According to DFT (LDA), Ca3SnPb2Te6 in C2/m has an average volume per atom of 31 A^3/atom.
At the DFT (LDA) level, Sc3C in P63/mcm shows a density of states N(E) averaged over approximately E_F ± 0.2 eV of 1.714 states/eV per atom.